formula & symmetry & system & theory & remark & result \\
\hline
β-SrHN(010) surface & - & 5.8 Å thick film & DFT (LDA) & - & electron affinity 1.51 eV \\
Zn3CdHg6S2Te8 & Cm & - & Stillinger-Weber (force field) & doubtful: the cell and its end members may not have kept one structure & energy of mixing from Cd2Hg3STe4 and Zn2Hg3STe4 in the R3m structure -11.21 meV/atom \\